DFT-r2SCAN gives the Cd2SeTe(001)–In interface an interface energy E_int of 0.10 J/m2.
DFT-r2SCAN predicts that the 1L MoS2/a-Mg0.7Hf0.3O1.3 interface (remark: a learned potential made the glass; this method failed its lab check) has a dielectric film density of 5.459 g cm⁻³ and an insulator's high-frequency relative permittivity ε∞ of 3.300.
dielectric-dependent PBE0 predicts that the 4H-SiC/a-ScO1.29N0.14 interface (remark: a learned potential made the glass) has a theoretical band gap of the dielectric of 5.055 eV.
r2SCAN+rVV10 gives the P2/c InTaO4(110)/Pbcn MgTe2O5(001) interface a separation work of 0.78 J/m2, a minimum interfacial distance of 2.09 Å and a dipole potential step across the interface of 0.95 eV.
r2SCAN+rVV10 predicts that the P4/nmm SrHCl(001)/F-43m AlSb(100) interface has a separation work of 0.17 J/m2, a minimum interfacial distance of 3.57 Å and a dipole potential step across the interface of -0.28 eV.
r2SCAN+rVV10 predicts that the P-31c Ti6O(10-10)/I4/m Ti5Se4(100) interface has a separation work of 2.16 J/m2, a minimum interfacial distance of 2.12 Å and a work function of the film minus that of the substrate of -0.16 eV.
r2SCAN+rVV10 gives the Pnnm CuSe2(010)/Fm-3m CaF2(111) interface a minimum interfacial distance of 2.91 Å and a dipole potential step across the interface of 0.07 eV.
r2SCAN+rVV10 with HSE06 band edges gives I-4 Ti3Ge(101)/R-3c InF3(01-12) (remark: this method failed a lab check: a barrier's change between two metals on one substrate) an electron barrier height of 0.29 eV and a hole barrier height of 6.14 eV.
DFT-r2SCAN gives the ZnSe(001)–Ti2Pd interface an interface energy E_int of 0.07 J/m2.
r2SCAN+rVV10 gives Co(0001) in contact with MgSiN2(100) (remark: this method failed its lab check) an ideal work of separation (W_sep) of 2.15 J/m2, an interfacial work of adhesion (bounded above by 2γ of the metal) of 2.15 J/m2 and a θc of 99 degrees.
DFT-r2SCAN predicts that C in place of As at the interface of Pd(001) on GaAs(001) (1.56×10¹⁴ per cm²) (remark: an idealized interface; this method failed its lab check on Si and Ge) has an energy for As-site substitution in the GaAs interior with respect to the main interfacial site of 0.73 eV, an energy on the As site in the eighth atomic layer of GaAs relative to the main interface site of 0.62 eV, an energy difference ΔE when replacing As in the fourth GaAs atomic layer, measured from the main interface site of 0.34 eV and an E(As site, 2nd GaAs atomic layer) − E(main interface site) of 0.00 eV.
r2SCAN+rVV10 with HSE06 band edges gives Fd-3m TiW(110) [bcc (110)]/I4/mmm La2O2Te(103) (remark: this method failed a lab check: a barrier's change between two metals on one substrate) an electron barrier height of 0.80 eV and a hole barrier height of 1.82 eV.
HSE06 + spin-orbit coupling predicts that In0.0625Al0.9375As0.8125P0.1875/Ge on GaAs(110) has a ΔEv (first layer relative to the second layer) of -1.269 eV, a theoretical energy gap of the first layer of 1.984 eV and a theoretical energy gap of the second layer of 0.711 eV.
DFT-r2SCAN gives the GaN/a-Zn0.9Ge0.1O1.1 interface (remark: a learned potential made the glass) a dielectric film density of 5.068 g cm⁻³ and an insulator's high-frequency relative permittivity ε∞ of 3.849.
r2SCAN+rVV10 gives the I-42d CdSnAs2(100)/F-43m InP(100) heterojunction, fit 2 (remark: not checked against measurements) a ΔEv (film relative to the substrate) of 0.38 eV and a ΔEc (film relative to the substrate) of -0.67 eV.
r2SCAN with HSE06 band edges predicts that the Si(110)–C49-TiSi2 interface, with Pd segregated at the interface (remark: this method failed its lab check) has an electron barrier height of 0.54 eV and a hole barrier height of 0.58 eV.
r2SCAN+rVV10 with HSE06 band edges predicts that the Fd-3m C(110)/F-43m BN(110) heterojunction (remark: this method missed its lab check) has a ΔEc (film relative to the substrate) of 1.18 eV.
r2SCAN+rVV10 with HSE06 band edges predicts that the P6_3mc CdSe(11-20)/Fm-3m NdN(100) heterojunction (remark: 4f levels left out) has a ΔEv (film relative to the substrate) of -0.56 eV and a ΔEc (film relative to the substrate) of 0.40 eV.
r2SCAN with HSE06 band edges gives the SiGe(110)–ZrZn2 interface (remark: this method failed its lab check) an electron barrier height of 0.55 eV and a hole barrier height of 0.48 eV.
r2SCAN+rVV10 predicts that Ti(0001) in contact with graphite-structured C(0001) (remark: this method failed its lab check) has an ideal work of separation (W_sep) of 2.14 J/m2, an interfacial work of adhesion (bounded above by 2γ of the metal) of 2.14 J/m2 and a θc of 96 degrees. Experimentally, Ti on C (graphite) has a work of adhesion of 2.92 J/m² (2073 K, liquid metal, contact angle).
r2SCAN with HSE06 band edges predicts that the GaAs(001)–LaRu2 interface (remark: this method failed its lab check) has an electron barrier height of 0.50 eV and a hole barrier height of 0.73 eV.
r2SCAN+rVV10 with HSE06 band edges predicts that TiN(001) in contact with PbWO4(101) has an electron barrier height of 0.90 eV.
r2SCAN with HSE06 band edges gives the GaAs(110)–AuPb2 interface (remark: this method failed its lab check) an electron barrier height of 0.79 eV and a hole barrier height of 0.44 eV.
r2SCAN+rVV10 predicts that Cmcm NiB(111) on F-43m GaP(110) (remark: this method failed a lab check: work of separation) has a separation work of 1.41 J/m2.
r2SCAN+rVV10 with HSE06 band edges gives the R-3m RbLaS2(10-14)/Pmc2_1 ScAlN2(100) [wurtzite (11-20)] heterojunction a ΔEv (film relative to the substrate) of -0.83 eV and a ΔEc (film relative to the substrate) of -1.61 eV.
r2SCAN+rVV10 gives the Fm-3m Pd(100)/Fm-3m SrO(100) interface (remark: this method failed a lab check: work of separation) a separation work of 1.15 J/m2.
a dielectric-dependent hybrid + spin-orbit coupling predicts that the junction between KxNa1−xTaO3 (x = 0.5) and Ba0.5Ca0.5Zr0.25Ti0.75O3 on a (001) K0.5Na0.5TaO3 substrate has a ΔEv (first layer relative to the second layer) of -0.222 eV, a theoretical energy gap of the first layer of 3.946 eV and a theoretical energy gap of the second layer of 3.625 eV.
r2SCAN with HSE06 band edges predicts that Mo3Ga on CdZnTe2(001) (remark: this method failed its lab check) has an electron barrier height of 1.00 eV and a hole barrier height of 0.47 eV.
r2SCAN+rVV10 with HSE06 band edges predicts that Pm-3m PrB6(111) on P63/mmc InGaO3(0001) (remark: this method failed a lab check: a barrier's change between two metals on one substrate; 4f levels left out) has an electron barrier height of -0.46 eV and a hole barrier height of 3.76 eV.
r2SCAN+rVV10 with HSE06 band edges predicts that the P-4m2 InGaAs2(112) [zincblende (110)]/P-4m2 AlGaAs2(112) [zincblende (110)] heterojunction, fit 2 (remark: not checked against measurements) has a ΔEv (film relative to the substrate) of 0.41 eV and a ΔEc (film relative to the substrate) of -0.78 eV.
r2SCAN+rVV10 gives the Fm-3m ZrO2(110) (distorted by relaxation)/P4_2/mnm RuO2(100) interface (remark: an idealized interface; this method failed its lab check) an inverse areal capacitance of the interface with ions held fixed of 3.7 m²/F and an added EOT (electronic response only) of 1.3 Å.
r2SCAN+rVV10 predicts that bilayer AuSe has a kn of 66.1 GPa/nm, a tangential interface stiffness (Kt) of 35.5 GPa/nm and a gap between the layers' outermost nuclei of 1.590 Å.